| Formula | Symmetry | Case | Theory | Remark | Result |
|---|---|---|---|---|---|
| (10-10) Sc3IrGa2Al3 surface | P-62m, hexagonal | slab thickness = 17.2 Å | r2SCAN meta-GGA | - | vacuum work function 3.62 eV |
| (100) TaVGe surface | P4/nmm, tetragonal | slab thickness = 8.9 Å | DFT (PBEsol) | - | surface energy γ 2.67 J/m2 |
| Fe3Ga | - | (10-10) film, about 13 Å thick, with Ni for the outermost Fe | r2SCAN meta-GGA | - | vacuum work function 4.84 eV |
| Mn2NiAl3 | P4/mmm | - | HSE06 hybrid DFT | doubtful: it includes the strain energy of another functional's geometry | E_f -0.29 eV atom⁻¹ |